First-principles data

compound & symmetry & theory & result \\
\hline
Ce$_{3}$Sb$_{2}$N$_{2}$ & C2/m & r2SCAN with spin–orbit coupling & valence spin splitting 0.00 meV; valence spin splitting coefficient α 0.00 eV Å; conduction spin splitting 0.00 meV; conduction spin splitting coefficient α 0.00 eV Å \\
Sr2Bi3V3O14 & P-1 & r2SCAN with spin–orbit coupling & valence spin splitting 0.00 meV; valence spin splitting coefficient α 0.00 eV Å; conduction spin splitting 0.00 meV; conduction spin splitting coefficient α 0.00 eV Å \\
La2O2Te & P63/mmc & r2SCAN with spin–orbit coupling & valence spin splitting 0.00 meV; valence spin splitting coefficient α 0.00 eV Å; conduction spin splitting 0.00 meV; conduction spin splitting coefficient α 0.00 eV Å \\
ScPbAgF$_{6}$ & P-31c & r2SCAN with spin–orbit coupling & valence spin splitting 0.00 meV; valence spin splitting coefficient α 0.00 eV Å; conduction spin splitting 0.00 meV; conduction spin splitting coefficient α 0.00 eV Å \\
Rh$_{3}$InSr$_{2}$O$_{8}$ & R3m & r2SCAN with spin–orbit coupling & valence spin splitting 11 meV; valence spin splitting coefficient α 0.09 eV Å; conduction spin splitting 0.00 meV \\
CuMg30AlO32 & P4/mmm & r2SCAN with spin–orbit coupling & valence spin splitting 0.00 meV; valence spin splitting coefficient α 0.00 eV Å; conduction spin splitting 0.00 meV; conduction spin splitting coefficient α 0.00 eV Å \\
TiAg$_{4}$S$_{4}$ & I-42m & r2SCAN with spin–orbit coupling & valence spin splitting 4 meV; conduction spin splitting 0.00 meV \\
CsRbCdF4 & I4mm & r2SCAN with spin–orbit coupling & valence spin splitting 0.00 meV; conduction spin splitting 0.00 meV \\
RbRaNbS4 & P21/m & r2SCAN with spin–orbit coupling & valence spin splitting 0.00 meV; valence spin splitting coefficient α 0.00 eV Å; conduction spin splitting 0.00 meV; conduction spin splitting coefficient α 0.00 eV Å \\
TlPO$_{3}$ & P2$_{1}$/c & r2SCAN with spin–orbit coupling & valence spin splitting 0.00 meV; valence spin splitting coefficient α 0.00 eV Å; conduction spin splitting 0.00 meV; conduction spin splitting coefficient α 0.00 eV Å \\
C$_{6}$H$_{11}$Cd$_{2}$Cl$_{5}$N$_{2}$O$_{3}$ & P-1 & r2SCAN with spin–orbit coupling & valence spin splitting 0.00 meV; valence spin splitting coefficient α 0.00 eV Å; conduction spin splitting 0.00 meV; conduction spin splitting coefficient α 0.00 eV Å \\
InNbF6 & R-3m & r2SCAN with spin–orbit coupling & valence spin splitting 0.00 meV; valence spin splitting coefficient α 0.00 eV Å; conduction spin splitting 0.00 meV; conduction spin splitting coefficient α 0.00 eV Å \\
C$_{3}$H$_{5}$N$_{3}$O$_{4}$S & P-1 & r2SCAN with spin–orbit coupling & valence spin splitting 0.00 meV; valence spin splitting coefficient α 0.00 eV Å; conduction spin splitting 0.00 meV; conduction spin splitting coefficient α 0.00 eV Å \\
LaPbTlBr$_{6}$ & P-31c & r2SCAN with spin–orbit coupling & valence spin splitting 0.00 meV; valence spin splitting coefficient α 0.00 eV Å; conduction spin splitting 0.00 meV; conduction spin splitting coefficient α 0.00 eV Å \\
C26H22O10 & P-1 & r2SCAN with spin–orbit coupling & valence spin splitting 0.00 meV; valence spin splitting coefficient α 0.00 eV Å; conduction spin splitting 0.00 meV; conduction spin splitting coefficient α 0.00 eV Å \\
SrYF5 & P4/mmm & r2SCAN with spin–orbit coupling & valence spin splitting 0.00 meV; valence spin splitting coefficient α 0.00 eV Å; conduction spin splitting 0.00 meV; conduction spin splitting coefficient α 0.00 eV Å \\
orthorhombic MgB$_{12}$C$_{2}$ & - & r2SCAN with spin–orbit coupling & valence spin splitting 0.00 meV; valence spin splitting coefficient α 0.00 eV Å; conduction spin splitting 0.00 meV; conduction spin splitting coefficient α 0.00 eV Å \\
CdLaCsSe$_{3}$ & Cmcm & r2SCAN with spin–orbit coupling & valence spin splitting 0.00 meV; valence spin splitting coefficient α 0.00 eV Å; conduction spin splitting 0.00 meV; conduction spin splitting coefficient α 0.00 eV Å \\
SnGaLiF$_{6}$ & P312 & r2SCAN with spin–orbit coupling & valence spin splitting 1 meV; conduction spin splitting 4 meV; conduction spin splitting coefficient α 0.14 eV Å \\
HgAgKBr$_{6}$ & P1 & r2SCAN with spin–orbit coupling & valence spin splitting 28 meV; valence spin splitting coefficient α 0.22 eV Å; conduction spin splitting 11 meV \\
Cs2PdBr3F & Amm2 & r2SCAN with spin–orbit coupling & valence spin splitting 11 meV; valence spin splitting coefficient α 0.10 eV Å; conduction spin splitting 0.00 meV \\
ZnNa$_{6}$Si$_{2}$ & C2/m & r2SCAN with spin–orbit coupling & valence spin splitting 0.00 meV; valence spin splitting coefficient α 0.00 eV Å; conduction spin splitting 0.00 meV; conduction spin splitting coefficient α 0.00 eV Å \\
Ag$_{5}$ClF$_{4}$ & I4/m & r2SCAN with spin–orbit coupling & valence spin splitting 0.00 meV; valence spin splitting coefficient α 0.00 eV Å; conduction spin splitting 0.00 meV; conduction spin splitting coefficient α 0.00 eV Å \\
C9H14ClNO6 & C2/c & r2SCAN with spin–orbit coupling & valence spin splitting 0.00 meV; valence spin splitting coefficient α 0.00 eV Å; conduction spin splitting 0.00 meV; conduction spin splitting coefficient α 0.00 eV Å \\